HSE06 run on K2ScSbTe3S (space group Pm, #6), +1.2% strain applied along the [001] axis finished: calculated band gap = 1.92 eV
LDA run on thallium indium fluoride (TlInF2) (space group Imma, #74) (remark: doubtful) finished: hole mass (harmonic mean over directions) = 0.962 m_e
r2SCAN run on titanium vanadium gallium nitride (Ti3VGa2N2) (space group P3m1, #156) finished: formation energy = -1.21 eV per atom
r2SCAN run on BaYZn3Ag intermetallic (space group Cc, #9) finished: density of states within about 0.4 eV of the Fermi level = 0.686 states/eV per atom, highest zone-centre vibration of the computed cell = 174.8 cm⁻¹, energy of mixing from BaYZn4 and BaYAg4 in the Immm structure = 3.557 meV/atom
MACE-MPA-0 (machine-learned potential) run on HfPd4Au (space group F-43m) finished: bulk modulus = 175 GPa
r2SCAN run on rubidium potassium telluride (RbKTe) (space group P4/nmm, #129) finished: electron effective mass = 0.28 electron masses
r²SCAN+rVV10 run on Na2PbGeTe4 (space group I-42m, #121) finished: electron effective mass = 0.25 electron masses
SevenNet-0 (machine-learned potential) run on Mg3Zn3GeSe8 (space group C2/m) finished: formation energy = -0.69 eV per atom
SOGGA11 run on Zr4Nb4Al3Ga (space group Amm2) finished: volume = 19.6 Å³ per atom
B1WC run on Cs2P2SO5 (space group Imm2, #44) (remark: doubtful: it includes the strain energy of another functional's geometry) finished: energy of mixing from CsPS3 and CsPO3 in the Immm structure = 38.66 meV/atom
HSE06 run on ZnHgSnGeP4 (space group I-4, #82) finished: volume = 22.5 Å³ per atom
WC run on yttrium nickel mercury germanide (YNiHgGe2) (space group I-4m2, #119), (001) plane strained biaxially by +2.25% finished: density of states within about 0.2 eV of the Fermi level = 0.291 states/eV per atom, energy relative to the unstrained cell = 7.413 meV/atom, mean in-plane stress, positive in tension = 2.715 GPa